Simulation summary

Sc6CuTe2 (space group P-62m), I substituting for Te, 1 in 6
functional: DFT-LDA
remark: doubtful: it includes the strain energy of another functional's geometry
energy of substitution: 0.72 eV

ZnTe (space group P6422), Be_Zn center, site fraction 1/12
functional: r2SCAN+rVV10
energy of substitution: 0.45 eV

PdMgSrGe2 (space group I-4m2), Ag_Pd center, site fraction 1/5
functional: r2SCAN meta-GGA
energy of substitution: 0.68 eV

WFePt2 (space group P4/mmm), Hf substituting for W, 1 in 8
functional: MS-PBEl
remark: doubtful: it includes the strain energy of another functional's geometry
energy of substitution: -1.47 eV

InRbCs2I4 (space group P2/m), S_I center (next to 3 Cs, 1 In and 2 Rb), site fraction 1/16
functional: r2SCAN meta-GGA
energy of substitution: 1.58 eV

Sc2V2GeSi (space group P4mm), As substituting for Ge, 1 in 4
functional: DFT (PBEsol)
energy of substitution: -0.88 eV

FeLiO3 (space group R-3), Co_Fe center, site fraction 1/8
functional: HSE06 hybrid DFT
remark: doubtful: it includes the strain energy of another functional's geometry
energy of substitution: 1.51 eV

1T-NbS2, As_S center, site fraction 1/18
functional: OFR2
remark: doubtful: it includes the strain energy of another functional's geometry
energy of substitution: 1.56 eV

Pb4SnSTe4 (space group Cm), Sb substituting for Te (site 4 of 4), 1 in 12
functional: SevenNet-0 (machine-learned potential)
remark: doubtful: it includes the strain energy of another functional's geometry
energy of substitution: 0.93 eV

wurtzite-stannite Cu2MgSiS4, Hf_Mg center, site fraction 1/4
functional: r2SCAN+D3(BJ)
energy of substitution: 2.52 eV

cubic Mg2Ge, Re_Mg center, site fraction 1/16
functional: GAM
energy of substitution: 2.40 eV

Zr3O (space group R-3c), Se_O center, site fraction 1/8
functional: MACE-MPA-0 (machine-learned potential)
energy of substitution: 4.64 eV

TiHf2S2Se4 (space group P-3m1), Nb_Hf center, site fraction 1/8
functional: PET-OMat-S (machine-learned potential)
remark: doubtful: it includes the strain energy of another functional's geometry
energy of substitution: 1.68 eV

VNbO4 (space group P2/c), S substituting for O (next to 2 Nb and 1 V), 1 in 16
functional: vdW-DF2
remark: doubtful: it includes the strain energy of another functional's geometry
energy of substitution: 4.26 eV

GeSe2 (space group I-42d), Pb_Ge center, site fraction 1/10
functional: r2SCAN+rVV10
energy of substitution: 0.66 eV

zeta′-SnAu5, Pb_Sn center, site fraction 1/4
functional: r2SCAN meta-GGA
energy of substitution: 0.25 eV

fergusonite TaGdO4 (space group C2/c), Se_Ta center, site fraction 1/4
functional: HSE06 hybrid DFT
remark: doubtful: it includes the strain energy of another functional's geometry
energy of substitution: 9.52 eV

CuAgSrSi2 (space group I-4m2), Zn_Ag center, site fraction 1/5
functional: r2SCAN meta-GGA
energy of substitution: -0.34 eV

PdSe2 (space group Pa-3), O_Se center, site fraction 1/16
functional: SevenNet-l3i5 (machine-learned potential)
energy of substitution: -0.42 eV

Ba4Ir2O9 (space group P-3m1), As substituting for O (6-fold site), 1 in 18
functional: DFT (PBEsol)
energy of substitution: 3.34 eV

Al2TaTi3N2 (space group P3m1), O_N center (next to 3 Ta and 3 Ti), site fraction 1/8
functional: r2SCAN+D3(BJ)
energy of substitution: -0.66 eV

LN-type SnZnO3, Te_Zn center, site fraction 1/8
functional: HSE06 hybrid DFT
remark: doubtful: it includes the strain energy of another functional's geometry
energy of substitution: 6.67 eV

Sn4Ge2S3Te3 (space group Pm), Bi_Te center (next to 6 Sn), site fraction 1/6
functional: N12
remark: doubtful: it includes the strain energy of another functional's geometry
energy of substitution: 1.03 eV

AlPd6Hf (space group P4/mmm), Ag_Pd center (next to 4 Hf and 8 Pd), site fraction 1/24
functional: BEEF-vdW
remark: doubtful: it includes the strain energy of another functional's geometry
energy of substitution: 0.82 eV

tetragonal SiS2 (space group I-42d), Cu_Si center, site fraction 1/8
functional: MACE-MPA-0 (machine-learned potential)
energy of substitution: 3.48 eV

In4Te2SeS (space group R3m), Cl_Te center (site 2 of 2), site fraction 1/8
functional: PBEsol+D3
remark: doubtful: it includes the strain energy of another functional's geometry
energy of substitution: -0.31 eV

Nb2NaKO6 (space group Pm), N_O center (site 1 of 6), site fraction 1/24
functional: r2SCAN meta-GGA
energy of substitution: 5.21 eV

Cd5STe4 (space group Cm), Se substituting for Te (site 4 of 4), 1 in 12
functional: PBEsol+D3(BJ)
energy of substitution: -0.51 eV

AgPd2Se4 (space group I41/amd), Cu_Ag center, site fraction 1/4
functional: DFT-LDA
remark: doubtful: it includes the strain energy of another functional's geometry
energy of substitution: -0.17 eV

chalcopyrite CuBS2, Pt_B center, site fraction 1/8
functional: r2SCAN+rVV10
energy of substitution: 2.01 eV

Hf3Te2 (space group I4/mmm), vanadium substituting for hafnium (10-fold site), site fraction 1/15
functional: optB88-vdW
remark: doubtful: it includes the strain energy of another functional's geometry
energy of substitution: 0.63 eV

HfNiSi2 (space group P4/nmm), Fe substituting for Ni, 1 in 8
functional: HSE06 hybrid DFT
energy of substitution: 1.19 eV